With rev-vdW-DF2//r²SCAN+rVV10, we obtain for the etch step *La + *OH + HF(g) → *La-F + H2O(g) (HF turning OH into H2O) on hydroxylated hexagonal La2O3(0001), with 10.0 OH per nm² (lateral cell size: 1.20 nm²) (remark: not checked against measurements; a better way to the gas may need less; a higher saddle may lie on the way; the saddle covers only a later part of the step; the surface has many forms, and lower ones may exist; the surface is metastable, as it has a lower form) an overall energy barrier (largest increase from any state to a subsequent one, including desorption) of 0.95 eV. Calculations on the band of the symmetric C-H stretch of CH3 bonded to Si (one mode per cell) at the reacting site before the step Cl* + SiMe3* → SiMe3Cl (earlier: SiMe3Cl dissociates at its bond to Cl) on bare Mo(110) (1.1 nm² cell) with rev-vdW-DF2 yield an average length of the stretching bonds of 1.104 Å. Calculations on the reaction O-SiHCl2* + OH → O-SiCl2* + H2O (hydrogen abstraction by a radical; following O-H* + SiHCl3 → O-SiHCl2* + HCl; the grafted Si is bonded to one O of the surface) on α-cristobalite SiO2(101) with 4.9 single silanols per nm² (1.63 nm² cell) with r²SCAN+rVV10 (remark: the saddle covers only a later part of the step) yield a zero-point correction to the activation barrier (from the start of the path) of 0.06 eV and a change in zero-point energy from the separated reactants to the transition state of 0.01 eV. With HSE06 ΔSCF on r²SCAN+rVV10 geometries, we obtain for an N atom (in a molecule with no bond to the surface; bonded to 2 C and Ta; N-C 1.45 to 1.46 Å, N-Ta 1.98 Å) of intact adsorbed Ta(NMe2)5 on NH2/NH-terminated β-Si3N4(0001) with 6.0 NH2 nm⁻² and 6.0 NH nm⁻² (areal coverage of 0.67 per square nanometer) (remark: its lab check passed, but had no case like this) a BE(N 1s) relative to E_vac of the surface prior to adsorption (single-line experimental calibration) of 402.41 eV and a ΔEB(N 1s) relative to the substrate line of 1.98 eV.